Calculated properties

compound & symmetry & case & functional & remark & result \\
\hline
Cu2GeO3 & Cc & holes & HSE06+SOC & - & S at carrier concentration 1e+18 cm⁻³ and T = 600 K 764 uV/K; S at carrier concentration 1e+19 cm⁻³ and T = 600 K 566 uV/K; S at carrier concentration 1e+20 cm⁻³ and T = 600 K 367 uV/K; S at carrier concentration 1e+21 cm⁻³ and T = 600 K 173 uV/K \\
rhenium silicide (Re$_4$Si$_7$) & Cm & electrons in the conduction band & r2SCAN+SOC & The undoped crystal's own electrons and holes change the coefficient by 10 μV/K or more up to 10²⁰ per cm³ at 300 K, up to 10²⁰ at 600 K and up to 10²⁰ at 900 K, and the second set's often at heavier doping and lower temperature too. Those values, of which some even have their sign reversed, hang on the overlap, and on giving electrons and holes the same relaxation time. HSE06 gives these bands a gap of 0.25 eV & S at carrier concentration 1e+19 cm⁻³ and T = 600 K -9 uV/K \\
Mg$_2$Ir$_5$SiB$_2$ & P4/mbm & electrons in the conduction band & HSE06+SOC & - & S at carrier concentration 1e+20 cm⁻³ and T = 600 K 8 uV/K \\
scandium aluminum carbide (ScAl$_3$C$_3$) & P6$_3$/mmc & holes & HSE06+SOC & - & S at carrier concentration 1e+21 cm⁻³ and T = 600 K 56 uV/K \\
lanthanum bismuth oxide (LaBiO$_4$) & C2/c & holes & HSE06+SOC & - & S at carrier concentration 1e+18 cm⁻³ and T = 600 K 830 uV/K; S at carrier concentration 1e+19 cm⁻³ and T = 600 K 632 uV/K; S at carrier concentration 1e+20 cm⁻³ and T = 600 K 434 uV/K; S at carrier concentration 1e+21 cm⁻³ and T = 600 K 242 uV/K \\
AgRhGeS$_4$ & Imma & holes & HSE06+SOC & - & S at carrier concentration 1e+18 cm⁻³ and T = 600 K 720 uV/K; S at carrier concentration 1e+19 cm⁻³ and T = 600 K 522 uV/K; S at carrier concentration 1e+20 cm⁻³ and T = 600 K 328 uV/K; S at carrier concentration 1e+21 cm⁻³ and T = 600 K 161 uV/K \\
CsCl-type CsBr & Pm$\bar{3}$m & electrons in the conduction band & HSE06+SOC & - & S at carrier concentration 1e+18 cm⁻³ and T = 600 K -443 uV/K; S at carrier concentration 1e+19 cm⁻³ and T = 600 K -253 uV/K; S at carrier concentration 1e+20 cm⁻³ and T = 600 K -121 uV/K \\
Ca4Ti3O10 & Pbca & electrons & HSE06 & - & S at carrier concentration 1e+18 cm⁻³ and T = 600 K -642 uV/K; S at carrier concentration 1e+19 cm⁻³ and T = 600 K -444 uV/K; S at carrier concentration 1e+20 cm⁻³ and T = 600 K -250 uV/K; S at carrier concentration 1e+21 cm⁻³ and T = 600 K -85 uV/K \\
AgCu2SbS4 & I-42m & holes & HSE06+SOC & - & S at carrier concentration 1e+18 cm⁻³ and T = 600 K 625 uV/K; S at carrier concentration 1e+19 cm⁻³ and T = 600 K 431 uV/K; S at carrier concentration 1e+20 cm⁻³ and T = 600 K 252 uV/K; S at carrier concentration 1e+21 cm⁻³ and T = 600 K 111 uV/K \\
Zn2Ti3O8 & P4332 & electrons & HSE06+SOC & - & S at carrier concentration 1e+21 cm⁻³ and T = 600 K -58 uV/K \\
calcium lanthanum oxide (Ca$_3$La$_4$O$_9$) & R3 & electrons in the conduction band & HSE06+SOC & - & S at carrier concentration 1e+21 cm⁻³ and T = 600 K -23 uV/K \\
TiGeTe$_4$ & Cmc2$_1$ & electrons in the conduction band & r2SCAN+SOC & The undoped crystal's own electrons and holes change the coefficient by 10 μV/K or more up to 10¹⁸ per cm³ at 300 K, up to 10¹⁹ at 600 K and up to 10²⁰ at 900 K, and the second set's often at heavier doping and lower temperature too. Those values, of which some even have their sign reversed, hang on the gap, and on giving electrons and holes the same relaxation time. r2SCAN usually makes a gap too narrow & S at carrier concentration 1e+18 cm⁻³ and T = 600 K -6 uV/K \\
calcium cobalt scandium oxide (Ca$_3$CoScO$_6$) & R$\bar{3}$c & holes & HSE06+SOC & - & S at carrier concentration 1e+18 cm⁻³ and T = 600 K 750 uV/K; S at carrier concentration 1e+19 cm⁻³ and T = 600 K 552 uV/K; S at carrier concentration 1e+20 cm⁻³ and T = 600 K 356 uV/K; S at carrier concentration 1e+21 cm⁻³ and T = 600 K 178 uV/K \\
CaAl2Si2-type BaCd$_2$As$_2$ & - & electrons in the conduction band & HSE06+SOC & - & S at carrier concentration 1e+18 cm⁻³ and T = 600 K -431 uV/K; S at carrier concentration 1e+19 cm⁻³ and T = 600 K -246 uV/K; S at carrier concentration 1e+20 cm⁻³ and T = 600 K -90 uV/K \\
hexagonal Ge2Sb2Te5 & P-3m1 & electrons & r2SCAN+SOC & The undoped crystal's own electrons and holes change the coefficient by 10 μV/K or more up to 10¹⁸ per cm³ at 300 K, up to 10¹⁹ at 600 K and up to 10²⁰ at 900 K, and the second set's often at heavier doping and lower temperature too. Those values, of which some even have their sign reversed, hang on the gap, and on giving electrons and holes the same relaxation time. r2SCAN usually makes a gap too narrow. HSE06 gives these bands a gap of 0.25 eV & S at carrier concentration 1e+18 cm⁻³ and T = 600 K 62 uV/K; S at carrier concentration 1e+19 cm⁻³ and T = 600 K -124 uV/K; S at carrier concentration 1e+20 cm⁻³ and T = 600 K -164 uV/K; S at carrier concentration 1e+21 cm⁻³ and T = 600 K -106 uV/K \\
strontium calcium telluride (SrCa$_2$Te$_3$) & P$\bar{3}$m1 & holes & HSE06+SOC & - & S at carrier concentration 1e+21 cm⁻³ and T = 600 K 43 uV/K \\
strontium copper oxide (SrCu$_2$O$_2$) & I4$_1$/amd & electrons in the conduction band & HSE06+SOC & - & S at carrier concentration 1e+18 cm⁻³ and T = 600 K -495 uV/K; S at carrier concentration 1e+19 cm⁻³ and T = 600 K -304 uV/K; S at carrier concentration 1e+20 cm⁻³ and T = 600 K -159 uV/K; S at carrier concentration 1e+21 cm⁻³ and T = 600 K -87 uV/K \\
Ba$_3$Ir(CN)$_3$ & P6$_3$/m & electrons in the conduction band & r2SCAN+SOC & The undoped crystal's own electrons and holes change the coefficient by 10 μV/K or more up to 10¹⁸ per cm³ at 600 K and up to 10¹⁹ at 900 K, and the second set's often at heavier doping and lower temperature too. Those values hang on the gap, and on giving electrons and holes the same relaxation time. r2SCAN usually makes a gap too narrow. HSE06 gives these bands a gap of 1.15 eV & S at carrier concentration 1e+21 cm⁻³ and T = 600 K -44 uV/K \\
manganese aluminum silicide (MnAlSi) & Pnma & electrons in the conduction band & HSE06+SOC & - & S at carrier concentration 1e+18 cm⁻³ and T = 600 K -683 uV/K; S at carrier concentration 1e+19 cm⁻³ and T = 600 K -486 uV/K; S at carrier concentration 1e+20 cm⁻³ and T = 600 K -296 uV/K; S at carrier concentration 1e+21 cm⁻³ and T = 600 K -150 uV/K \\
half-Heusler TiRhSb & - & holes & HSE06+SOC & - & S at carrier concentration 1e+18 cm⁻³ and T = 600 K 699 uV/K; S at carrier concentration 1e+19 cm⁻³ and T = 600 K 501 uV/K; S at carrier concentration 1e+20 cm⁻³ and T = 600 K 307 uV/K; S at carrier concentration 1e+21 cm⁻³ and T = 600 K 138 uV/K \\
TlHgAsS$_3$ & Cmce & electrons in the conduction band & HSE06+SOC & - & S at carrier concentration 1e+21 cm⁻³ and T = 600 K -97 uV/K \\
La$_2$SiO$_5$ & C2/c & electrons in the conduction band & HSE06+SOC & - & S at carrier concentration 1e+21 cm⁻³ and T = 600 K -9 uV/K \\
zirconium copper germanide (Zr$_2$CuGe$_4$) & Cmcm & electrons in the conduction band & r2SCAN+SOC & The undoped crystal's own electrons and holes change the coefficient by 10 μV/K or more up to 10²⁰ per cm³ at 300 K, up to 10²¹ at 600 K and up to 10²¹ at 900 K, and the second set's often at heavier doping and lower temperature too. Those values, of which some even have their sign reversed, hang on the overlap, and on giving electrons and holes the same relaxation time & S at carrier concentration 1e+18 cm⁻³ and T = 600 K 9 uV/K; S at carrier concentration 1e+19 cm⁻³ and T = 600 K 9 uV/K; S at carrier concentration 1e+20 cm⁻³ and T = 600 K 10 uV/K; S at carrier concentration 1e+21 cm⁻³ and T = 600 K 14 uV/K \\
Sb4SiTe7 & P-3m1 & electrons & HSE06+SOC & - & S at carrier concentration 1e+18 cm⁻³ and T = 600 K 31 uV/K; S at carrier concentration 1e+20 cm⁻³ and T = 600 K -126 uV/K \\
lanthanum telluride (LaTe$_3$) & Cmcm & holes & r2SCAN+SOC & The undoped crystal's own electrons and holes change the coefficient by 10 μV/K or more up to 10²¹ per cm³ at 300 K, up to 10²¹ at 600 K and up to 10²¹ at 900 K, and the second set's often at heavier doping and lower temperature too. Those values, of which some even have their sign reversed, hang on the overlap, and on giving electrons and holes the same relaxation time. r2SCAN can close a real gap. HSE06 gives these bands no gap & S at carrier concentration 1e+19 cm⁻³ and T = 600 K -4 uV/K; S at carrier concentration 1e+20 cm⁻³ and T = 600 K -4 uV/K; S at carrier concentration 1e+21 cm⁻³ and T = 600 K -5 uV/K \\
Cs2(N3)Br & P4/mbm & electrons & HSE06+SOC & - & S at carrier concentration 1e+18 cm⁻³ and T = 600 K -576 uV/K; S at carrier concentration 1e+19 cm⁻³ and T = 600 K -380 uV/K; S at carrier concentration 1e+20 cm⁻³ and T = 600 K -205 uV/K; S at carrier concentration 1e+21 cm⁻³ and T = 600 K -74 uV/K \\
barium scandium oxide (Ba$_2$Sc$_2$O$_5$) & P4/mmm & holes & HSE06+SOC & - & S at carrier concentration 1e+18 cm⁻³ and T = 600 K 698 uV/K; S at carrier concentration 1e+19 cm⁻³ and T = 600 K 500 uV/K; S at carrier concentration 1e+20 cm⁻³ and T = 600 K 305 uV/K; S at carrier concentration 1e+21 cm⁻³ and T = 600 K 141 uV/K \\
half-Heusler TiPtSn & F$\bar{4}$3m & electrons in the conduction band & HSE06+SOC & - & S at carrier concentration 1e+18 cm⁻³ and T = 600 K -724 uV/K; S at carrier concentration 1e+19 cm⁻³ and T = 600 K -526 uV/K; S at carrier concentration 1e+20 cm⁻³ and T = 600 K -329 uV/K; S at carrier concentration 1e+21 cm⁻³ and T = 600 K -154 uV/K \\
TiGeTe$_6$ & C2/m & holes & r2SCAN+SOC & The undoped crystal's own electrons and holes change the coefficient by 10 μV/K or more up to 10¹⁹ per cm³ at 600 K and up to 10²⁰ at 900 K, and the second set's often at heavier doping and lower temperature too. Those values, of which some even have their sign reversed, hang on the gap, and on giving electrons and holes the same relaxation time. r2SCAN usually makes a gap too narrow. HSE06 gives these bands a gap of 0.48 eV & S at carrier concentration 1e+18 cm⁻³ and T = 600 K 13 uV/K \\
rhenium phosphide (ReP$_3$) & Pnma & electrons in the conduction band & HSE06+SOC & - & S at carrier concentration 1e+18 cm⁻³ and T = 600 K -244 uV/K; S at carrier concentration 1e+19 cm⁻³ and T = 600 K -378 uV/K; S at carrier concentration 1e+20 cm⁻³ and T = 600 K -223 uV/K; S at carrier concentration 1e+21 cm⁻³ and T = 600 K -121 uV/K \\
Ba3BiN & P63/mmc & electrons & HSE06+SOC & - & S at carrier concentration 1e+18 cm⁻³ and T = 600 K -565 uV/K; S at carrier concentration 1e+19 cm⁻³ and T = 600 K -371 uV/K; S at carrier concentration 1e+20 cm⁻³ and T = 600 K -199 uV/K; S at carrier concentration 1e+21 cm⁻³ and T = 600 K -97 uV/K \\
CsB$_3$H$_8$ & Cmcm & holes & HSE06+SOC & - & S at carrier concentration 1e+18 cm⁻³ and T = 600 K 820 uV/K; S at carrier concentration 1e+19 cm⁻³ and T = 600 K 621 uV/K; S at carrier concentration 1e+20 cm⁻³ and T = 600 K 423 uV/K; S at carrier concentration 1e+21 cm⁻³ and T = 600 K 223 uV/K \\